formula & symmetry & case & experiment & method & result \\
\hline
BaCuF5 & C2/c, #15 & - & - & a study of an altermagnet's splitting in HSE06 (with r2SCAN's k-mesh correction) & average altermagnetic splitting ⟨ΔE⟩ from HSE06 0.026 eV \\
MnNi4O5 & I4/m, #87 & - & - & r2SCAN+U & theoretical E_g^dir 2.60 eV \\
Ca3LiN4Ta & P-1, #2 & - & - & DFT (PBE) & ρ 4.33 g/cc; energy of cohesion 5.13 eV per atom \\
PRe3 & I-42m, #121 & - & - & DFT (PBE) & E_f -0.04 eV per atom \\
GaRu4Ta2Tm & P4/mmm, #123 & - & - & r2SCAN meta-GGA & E_f -0.53 eV per atom \\
MnO6V3 & P1, #1 & start: HSE06 & - & spin-polarised G0W0 from HSE06 & HSE06+G0W0 offset of the lowest empty d level above the conduction band minimum 0.00 eV \\
F3LiV & Pnc2, #30 & - & - & r2SCAN+rVV10 & magnetic moment per atom 0.00 μ_B/atom \\
Br4K2Pd & P4/mmm, #123 & - & density = 3.559 g/cm³ & r2SCAN+rVV10 & ρ 3.68 g/cc; energy relative to competing phases -18 meV atom⁻¹; energy of cohesion 3.07 eV per atom \\
O3PbTl4 & R3m, #160 & - & - & r2SCAN meta-GGA & theoretical E_gap 0.69 eV \\
O5PdTh2 & C2/m, #12 & - & - & r2SCAN meta-GGA & E_f -3.19 eV per atom \\
double perovskite Cl6Cs2LaNa & - & - & - & r2SCAN+rVV10 & magnetic moment per atom 0.00 μ_B/atom \\
ClMnNZn & P3m1, #156 & - & - & r2SCAN+rVV10 & ρ 4.34 g/cc; energy relative to competing phases 186 meV atom⁻¹; energy of cohesion 3.49 eV per atom; density of states at the Fermi level 0.08 per eV per atom \\